Calculated properties

## InS, ultrathin sheet, double layer, interlayer rotation 180°, S–S eclipsed across the interface
revPBE results
ionization potential: 6.12 eV

## SnO2, ultrathin sheet, two monolayers in the same orientation, oxygen above oxygen
HSEsol results
ionization potential: 9.60 eV

## Hf2N2IBr, ultrathin sheet, 2L, parallel, top-layer I over bottom-layer Hf
r2SCAN+rVV10 results
remark: doubtful
ionization potential: 5.63 eV

## BiSbSTe2, ultrathin sheet, two monolayers in the same orientation, tellurium above tellurium
PBE+D3 results
remark: doubtful
ionization potential: 4.94 eV